Computed values

In3PAsSb (Cm, No. 8) | GGA-PBE (remark: without LO-TO splitting) | maximum zone-center phonon frequency (no LO-TO splitting): 288 cm^-1